compound & system & functional & remark & quadrupole coupling C_Q of ¹¹⁵In [MHz] \\
\hline
a-InGaZnO4 at a low density of 5.53 g/cm³ & In atom (bonded to 6 O; 3.34 Å from the defect) at an O vacancy (charge +2; the missing O was bonded to 2 In and 1 Ga; nearest metals In at 2.5 Å, Ga at 3.0 Å, In at 3.0 Å, Zn at 3.1 Å and In at 3.3 Å) & LAK on r2SCAN geometries & such values missed their lab check, which had only other elements; a learned potential made the glass & -122 \\